Calculated properties

## AlPtPd$_2$ [P4/mmm]
MACE-MPA-0 (machine-learned potential) results
Debye temperature from elastic constants: 314.7 K

## LiRaAgAs2 [I-4m2], Sb substituting for As, 1 in 10
DFT (PBEsol) results
substitution energy E$_{sub}$: 0.16 eV

## Ni6In2N [Fm-3m]
r²SCAN+rVV10 results
remark: doubtful: the average over energy may be far from the value at the Fermi level itself, and can even change the other way
density of states within about 0.4 eV of the Fermi energy: 0.575 states/eV per atom

## (001) perovskite GaYO$_3$ surface, d$_{slab}$ = 10.5 Å
HSE06 hybrid DFT results
E$_{vac}$ − E$_{VBM}$: 7.09 eV

## 1T''-VTe$_2$, ultrathin sheet, 2 layers thick
HSE06+D3(BJ) results
total magnetic moment per atom: 0.46 μB per atom

## Bi$_2$Rb$_2$O$_5$ [P1]
MACE-MPA-0 (machine-learned potential) results
remark: doubtful: the cells may differ in a second way, such as a distortion that only some of them made, so their differences needn't come from the stated change
ΔE$_f$: -1.37 eV/atom

## Al$_5$Pt$_{11}$ [P2/m], neutral Pt monovacancy (VPt) (site 1 of 7), 32-atom supercell, Pt-rich conditions
r²SCAN+SOC results
remark: doubtful: it includes the strain energy of another functional's geometry
E$_f$: 1.72 eV

## Sn$_3$Ag$_2$CuSb$_3$ [R3]
r²SCAN+rVV10 results
volume: 23.8 Å^3/atom

## (110) SnPdAg$_2$F$_8$ surface [P$\bar{1}$], d$_{slab}$ = 3.7 Å
HSEsol results
computed E$_g$ (direct): 3.210 eV

## Al$_5$InSb$_6$ [Pm], neutral Sb monovacancy (VSb) (site 6 of 6), 48-atom simulation cell, with respect to the elemental phases
DFT (PBEsol) results
remark: doubtful
E$_f$: 3.54 eV

## BeBr2 [Ibam], Se substituting for Br, 25% Se
PBEsol+D3 results
cell spin magnetic moment: 1 Bohr magnetons
maximum atom-resolved spin moment: 0.334 Bohr magnetons

## (110) ZnNaK$_2$F$_6$ surface [Fm$\bar{3}$m], d$_{slab}$ = 8.8 Å
DFT (PBEsol) results
density of states within about 0.2 eV of the Fermi energy: 0.791 states/eV per atom